DFT results

At the r2SCAN+rVV10 level, the rhodium copper antimonide Rh₃Cu₂Sb (space group P6̄2m) shows a heat of formation of -0.11 eV per atom. According to r2SCAN, intermetallic BaPt₃In₂ (space group P6/mmm) has an atomic volume of 21.7 Å³ per atom. According to r2SCAN, intermetallic Gd₂Co₂In (space group Cmmm) has a maximum local moment m_max of 7.26 μ_B, a μ_0M of 1.37 T, a spin polarization ratio at the Fermi energy (absolute value) of 3 % and a ferromagnetic stabilization energy relative to the lowest competing magnetic order of -98 meV per magnetic atom. According to r2SCAN+rVV10, LiCaN (space group Pnma) has a net spin moment of 0.00 Bohr magnetons per atom. At the r2SCAN level, intermetallic ScCoGa₅ (space group P4/mmm) shows a bulk modulus B of 105 GPa. At the r2SCAN+rVV10 level, zinc phosphorus triselenide (space group C2/m) (remark: no self-trapped carrier was found) shows a stabilisation energy of the self-trapped hole relative to the delocalised hole of 0.00 eV. According to r2SCAN+rVV10, the (11-1) surface of C4S6 (space group P21/c) has a surface energy σ of 0.19 J m⁻². At the r2SCAN+rVV10 level, the barium indium antimonide Ba₃In₂Sb₄ (space group Pnnm) shows a calculated density of 5.52 g/cm³, a signed distance to the hull of all other phases (positive above) of 11 meV/atom and an E_coh of 3.51 eV per atom. At the r2SCAN level, LaLu8Y7O16(O2)8 (space group Cm) shows a net spin moment of 0.00 Bohr magnetons per atom. According to HSE06, AgB₃O₅ (space group Pna2₁) has a calculated energy gap of 4.01 eV. According to r2SCAN+rVV10, Cu2Te (space group C2/m) has a net spin moment of 0.00 Bohr magnetons per atom. According to r2SCAN, chalcopyrite ZnGeSb₂ has a calculated density of 5.57 g/cm³, a signed distance to the hull of all other phases (positive above) of 17 meV/atom and an E_coh of 2.67 eV per atom. At the r2SCAN level, the lithium scandium iodide Li₃ScI₆ (space group C2) shows an electronic dielectric permittivity ε_el (r2SCAN meta-GGA) of 4.29. At the the study of a defect (r2SCAN, against HSE06's band edges, with one trapped carrier's self-interaction removed) level, the Zn_Te defect in alpha-tellurium dioxide (space group P4₁2₁2) shows a mid-gap defect formation energy in the most favourable chemical-potential limit of 1.20 eV. According to r2SCAN+rVV10, TlGe3SbTe5 (space group R3m) has a calculated density of 6.69 g/cm³, a signed distance to the hull of all other phases (positive above) of 26 meV/atom and an E_coh of 3.10 eV per atom. According to HSE06+D3, ordered ZrSe₁.₅S₁.₅ (space group Pm) has an atomic volume of 21.5 Å³ per atom. At the r2SCAN level, intermetallic MnFe₃Ga₂ (space group Cmmm) shows an average energy of a set of vacancies of 1.42 eV. At the r2SCAN level, the (10-11) surface of Sr3Pd7B2 (space group R-3m) shows a surface energy σ of 1.15 J m⁻². At the r2SCAN, without spin-orbit coupling, over all directions level, Ag2GaAlO4 (space group P-3m1) shows an electron effective mass of 0.43 m_0. According to r2SCAN, HfMnGe (space group P-62m) has a modulus of elasticity in shear of 83 GPa and an E-modulus of 203 GPa. According to r2SCAN, Ba2Pt2In (space group C2/c) has a modulus of elasticity in shear of 22 GPa and an E-modulus of 59 GPa. According to r2SCAN, the (110) surface of Ba17CdCr12S36 (space group P1) has a surface energy σ of 0.59 J m⁻². At the r2SCAN level, Sc3As2Se (space group Immm) shows a heat of formation of -1.73 eV per atom. At the r2SCAN level, GaPO4 (space group C2221) shows a bulk modulus B of 19 GPa. At the HSEsol level, the barium yttrium palladium oxide BaY₂PdO₅ (space group P4/mbm) shows a heat of formation of -2.92 eV per atom. At the HSE06 level, the calcium tin telluride CaSn₄Te₅ (space group R3̄m) shows a calculated smallest direct gap of 0.62 eV and a calculated band gap with SOC of 0.40 eV. According to r2SCAN, thallium gallium telluride (space group I4/mcm) has a calculated density of 6.92 g/cm³, a signed distance to the hull of all other phases (positive above) of -69 meV/atom and an E_coh of 2.82 eV per atom. According to HSE06, zinc oxide has a calculated energy gap of 2.51 eV. When ZnO (P63mc) is measured, the band gap is 3.35 eV (wurtzite, 300 K, direct). According to the RPA on parting layers (on PBEsol's orbitals, with r2SCAN+rVV10's spacing and relaxation), AlSiSe (space group R-3m) has an exfoliation energy per unit area at the RPA level of 12.7 meV/Å². According to r2SCAN, the yttrium platinum phosphide YPt₈P₂ (space group C2/m) has a calculated density of 15.94 g/cm³, a signed distance to the hull of all other phases (positive above) of -18 meV/atom, an E_coh of 5.83 eV per atom and a DOS at the Fermi level of 0.40 per eV per atom. According to r2SCAN, a FeB-type thorium monosilicide(210) slab has a surface energy σ of 1.20 J m⁻². At the r2SCAN+rVV10, against HSE06's band edges level, the Bi_S defect in 1T-zirconium disulfide shows a donor ionisation energy (E_C − E_D) of 0.52 eV, an acceptor ionisation energy (E_A − E_V) of 1.22 eV and a distance of the deepest charge transition level from the closer band edge of 0.76 eV.